Calculations on MgCd2Zn2Te5 [Imm2] with DFT-LDA yield an atomic volume of 31 Å³/atom. With HSE, we obtain for Pt2CuAl [Pmmm] a ΔEf of -0.8 eV per atom. Calculations on TaZr2TiN2 [Amm2] with GGA-PBEsol yield a ΔEf of -1.3 eV per atom. With DFT-LDA, we obtain for orthorhombic PbCdSn2TeSe3 [No. 47] a ΔEf of -0.4 eV per atom. With HSE, we obtain for hexagonal MoP [No. 187] a mean density of states in a window of roughly ±0.4 eV centred on EF of 0.318 states/eV per atom. Calculations on triclinic LaYO4 [No. 1] (biaxially strained by +1.5% in the (010) plane) with r2SCAN+rVV10 yield an atomic volume of 14 Å³/atom. With HSE, we obtain for cubic Sr6HfO8 [No. 225] a minimum optical phonon frequency ω_min at the Γ point (imaginary modes negative) of 69.30 cm^-1. With PET-OMat-S+D3(BJ) (machine-learned potential), we obtain for GaY4N5 [Imm2] a minimum optical phonon frequency ω_min at the Γ point (imaginary modes negative) of 78.82 cm^-1. Calculations on tetragonal CsKNaLuF6 [No. 82] with r²SCAN yield a highest Γ-point phonon frequency of the simulation cell of 491.1 cm^-1. Calculations on monoclinic SrCaSn3O8 [No. 8] with MACE-MPA-0+D3(BJ) (machine-learned potential) yield a ΔEf of -2.4 eV per atom. Calculations on triclinic Hg2ZnCd3Se6 [No. 1] with HSE yield a mean Cd–neighbor distance (4 nearest neighbors) of 2.654 Å. With GGA-PBEsol, we obtain for tetragonal YHfAl [No. 129] a ΔEf of -0.2 eV per atom. With HISS, we obtain for orthorhombic CoSnPb [No. 46] a mean density of states in a window of roughly ±0.4 eV centred on EF of 0.359 states/eV per atom and a highest Γ-point phonon frequency of the simulation cell of 199.1 cm^-1. With HSE, we obtain for cubic LuAl [No. 221] a calculated electronic band gap of 0.0 eV. With HSE, we obtain for orthorhombic Sn2Ge3Si3 [No. 35] (remark: without LO-TO splitting) a highest Γ-point phonon frequency of 440 cm^-1. With r²SCAN, we obtain for MoCoAl2 [P4/mmm] (remark: not the ground state; doubtful) a theoretical density of 6.468 g/cm³, an average nearest-neighbor distance of 2.638 Å, a cell parameter a of 3.863 Å, a unit-cell parameter c of 3.593 Å and a mean Co-site bond distance (CN = 12) of 2.669 Å. Calculations on Hf2SiPTe2 [P-4m2] with rVV10 (remark: without LO-TO splitting) yield a highest Γ-point phonon frequency of 361 cm^-1. With rVV10, we obtain for rhombohedral COS [No. 160] (pressure: 4.5 GPa) a calculated electronic band gap of 3.9 eV. Calculations on monoclinic Mo3SSe4Te [No. 8] with HSE06+D3(BJ) yield a calculated electronic band gap of 1.3 eV. Calculations on cubic NbRuCu4 [No. 216] with SevenNet-0 (machine-learned potential) yield a B0 of 161 GPa. Calculations on triclinic Ag4Zn2Si2Se3S5 [No. 1] with GGA-PBEsol (remark: doubtful) yield a mean high-frequency relative permittivity of 7.351 and a mean long-wavelength refractive index of 2.711. Calculations on SrSnF6 [R-3] with SG4 yield a ΔEf of -3.0 eV per atom. Calculations on hexagonal GaBNAs [No. 187] (pressure: 1.5 GPa) with HSE06+D3 (remark: doubtful: two programs disagree under rev-vdW-DF2) yield a unit-cell parameter c of 6.783 Å. With PBEsol+DMFT, we obtain for Heusler TiFe2Sn [No. 225] a largest long-lived d-shell local moment in the paramagnetic state of 0.140 μ_B, a maximum instantaneous local moment of a d shell of 1.677 μ_B and a quasiparticle mass renormalisation of 1.498.